1. bare RuAl(110), Ru atom (bonded to 4 O, and to 2 Al and 2 Ru of the surface) of intact adsorbed RuO4, coverage 1.00 per nm²: RPBE ΔSCF on r2SCAN+rVV10 geometries (remark: not checked against measurements; partly dissociated, with a bond stretched by over 18%; at best metastable, as a reacted form is lower; less sure for a transition metal in a compound) EB(Ru 3d5/2) + Φ(adsorbate-free surface) − EB(Ru 3d5/2 of Ru bonded to 4 O in gas-phase RuO4) -10.74 eV